DFT results

Crystal  Symmetry  Case  Theory  Remark  Result
EuPt  P6₃/mmc  -  DFT (r2SCAN)  -  volume per atom 26 Å3/atom
HfTiS2Se2  P2/m  -  DFT (LDA)  -  density of states within about 0.2 eV of the Fermi energy 0.133 states/eV per atom
Lu₃O  R3̄c  in the unit cell of Y₃O  DFT (r2SCAN)  -  ⟨dNN⟩ 2.452 Å; mean distance d_avg of the 2 nearest atoms from the Lu site 2.452 Å
KAgCrO₄  I4̄  -  hybrid DFT (HSE06)  -  theoretical band gap 3.3 eV
CaAg₂TiSSe₃  P1  -  DFT (PBEsol)  -  E_form -0.9 eV atom⁻¹
KTlCdZrS4  I222  -  PET-OMat-S+D3(BJ) (machine-learned potential)  -  E_form -1.1 eV atom⁻¹
Ga7AlP4As4  R3m  -  DFT (PBEsol)  -  volume per atom 21 Å3/atom
HfCoSi  Pnma  +1% biaxial strain in the (010) plane  MACE-MPA-0 (machine-learned potential)  -  volume per atom 15 Å3/atom
Mg2PbF6  P-31m  -  mTASK  -  me* 1.22 m_e
NiRhTe  F4̄3m  -  DFT (PBEsol)  -  volume per atom 17 Å3/atom
IrSb  P63/mmc  -  TM  -  E_form -0.2 eV atom⁻¹
Sc₄TaP₅  Immm  -  r2SCAN-L  doubtful: it includes the strain energy of another functional's geometry  E_form -1.4 eV atom⁻¹